Calculated properties

[r2SCAN+rVV10] Bi3SbS6 (P2_1/m, #11): binding energy of a hydrogen-like donor = 1.8 meV, orbital radius of a hydrogen-like donor = 75.1 Å, static permittivity that screens a point charge = 57.2
[r2SCAN+rVV10] Na2MgBr2Cl2 (Pbam, #55): binding energy of a hydrogen-like donor = 182.3 meV, orbital radius of a hydrogen-like donor = 6.8 Å, static permittivity that screens a point charge = 6.3
[r2SCAN+rVV10] defect chalcopyrite ZnIn2Se4: binding energy of a hydrogen-like donor = 19.6 meV, orbital radius of a hydrogen-like donor = 36.0 Å, static permittivity that screens a point charge = 10.2
[DFT (r2SCAN)] Mg2HgS3 (magnesium mercury sulfide) (Cmc2_1, #36): binding energy of a hydrogen-like donor = 54.3 meV, orbital radius of a hydrogen-like donor = 14.6 Å, static permittivity that screens a point charge = 9.2
[r2SCAN+rVV10] ordered Hg0.25Cd0.75S (I-42m, #121): binding energy of a hydrogen-like donor = 14.0 meV, orbital radius of a hydrogen-like donor = 45.8 Å, static permittivity that screens a point charge = 11.2
[r2SCAN+rVV10] MgCd4Te5 (I-4m2): binding energy of a hydrogen-like donor = 17.9 meV, orbital radius of a hydrogen-like donor = 41.6 Å, static permittivity that screens a point charge = 9.7
[DFT (r2SCAN)] ordered CdGeAs1.5P0.5 (C2, #5): binding energy of a hydrogen-like donor = 2.1 meV, orbital radius of a hydrogen-like donor = 219.0 Å, static permittivity that screens a point charge = 16.0
[r2SCAN+rVV10] MgSnSb2 (I-42d): binding energy of a hydrogen-like donor = 5.7 meV, orbital radius of a hydrogen-like donor = 92.6 Å, static permittivity that screens a point charge = 13.6
[DFT (r2SCAN)] Li5AlSi2O8 (P2_1, #4): binding energy of a hydrogen-like donor = 284.8 meV, orbital radius of a hydrogen-like donor = 4.4 Å, static permittivity that screens a point charge = 6.1
[DFT (r2SCAN)] YIn7N8 (yttrium indium nitride) (Cm, #8): binding energy of a hydrogen-like donor = 6.1 meV, orbital radius of a hydrogen-like donor = 89.5 Å, static permittivity that screens a point charge = 13.2
[DFT (r2SCAN)] chalcopyrite AgInS2 (I-42d, #122): binding energy of a hydrogen-like donor = 20.6 meV, orbital radius of a hydrogen-like donor = 36.0 Å, static permittivity that screens a point charge = 9.7
[DFT (r2SCAN)] MgGa2GeN4 (I-42m, #121): binding energy of a hydrogen-like donor = 35.4 meV, orbital radius of a hydrogen-like donor = 21.7 Å, static permittivity that screens a point charge = 9.4
[DFT (r2SCAN)] Zn2SnS4 (I-4): binding energy of a hydrogen-like donor = 44.5 meV, orbital radius of a hydrogen-like donor = 18.0 Å, static permittivity that screens a point charge = 9.0
[r2SCAN+rVV10] AgZn2InS4 (I-4): binding energy of a hydrogen-like donor = 30.4 meV, orbital radius of a hydrogen-like donor = 26.1 Å, static permittivity that screens a point charge = 9.1
[r2SCAN+rVV10] InAl2P3 (indium aluminum phosphide) (Cc, #9): binding energy of a hydrogen-like donor = 49.1 meV, orbital radius of a hydrogen-like donor = 13.8 Å, static permittivity that screens a point charge = 10.4
[DFT (r2SCAN)] MgCd2Se3 (magnesium cadmium selenide) (Imm2, #44): binding energy of a hydrogen-like donor = 29.4 meV, orbital radius of a hydrogen-like donor = 28.2 Å, static permittivity that screens a point charge = 8.7
[r2SCAN+rVV10] SrCuScTe3 (strontium copper scandium telluride) (Cmcm, #63): binding energy of a hydrogen-like donor = 29.3 meV, orbital radius of a hydrogen-like donor = 12.3 Å, static permittivity that screens a point charge = 19.8
[DFT (r2SCAN)] YAl3N4 (Cm): binding energy of a hydrogen-like donor = 42.3 meV, orbital radius of a hydrogen-like donor = 16.5 Å, static permittivity that screens a point charge = 10.3
[DFT (r2SCAN)] ordered ZnSe0.75S0.25 (R3m, #160): binding energy of a hydrogen-like donor = 24.5 meV, orbital radius of a hydrogen-like donor = 31.5 Å, static permittivity that screens a point charge = 9.3
[DFT (r2SCAN)] Ga2GeSe (I-42d): binding energy of a hydrogen-like donor = 2.9 meV, orbital radius of a hydrogen-like donor = 158.6 Å, static permittivity that screens a point charge = 15.9
[DFT (r2SCAN)] Ag2SiO3 (P212121): binding energy of a hydrogen-like donor = 113.1 meV, orbital radius of a hydrogen-like donor = 7.5 Å, static permittivity that screens a point charge = 8.9
[r2SCAN+rVV10] InSbSe (Pm, #6): binding energy of a hydrogen-like donor = 58.4 meV, orbital radius of a hydrogen-like donor = 12.7 Å, static permittivity that screens a point charge = 9.7
[r2SCAN+rVV10] AgInTeSe (I2_12_12_1, #24): binding energy of a hydrogen-like donor = 5.8 meV, orbital radius of a hydrogen-like donor = 104.4 Å, static permittivity that screens a point charge = 12.0
[r2SCAN+rVV10] ordered ZnTe0.25Se0.75 (R3m, #160): binding energy of a hydrogen-like donor = 18.5 meV, orbital radius of a hydrogen-like donor = 39.9 Å, static permittivity that screens a point charge = 9.8